1. the gas-phase reaction Sc(OMe)3 → ScH(OMe)2 + HCHO: transition-state theory on ωB97M(2)//PBE0-D3(BJ) (remark: not checked against measurements; the saddle lies below the separated products) decadic logarithm of k∞ in s⁻¹ at a temperature of 200 °C -11.1, decadic logarithm of k∞ in s⁻¹ at a temperature of 300 °C -5.9, decadic logarithm of k∞ in s⁻¹ at a temperature of 400 °C -2.3